DFT results

vdW-DF-cx run on gamma-TiAl (space group P4/mmm), at 2 GPa finished: ρλ perpendicular to the c-axis = 7.997 10⁻¹⁶ Ω m², ρλ along the c-axis = 10.22 10⁻¹⁶ Ω m²
DFT-PBEsol run on La1 Li1 Si1 (space group P6_3/mmc, #194) (remark: doubtful) finished: mean density of states in a window of roughly ±0.2 eV centred on E_F = 0.252 states/eV per atom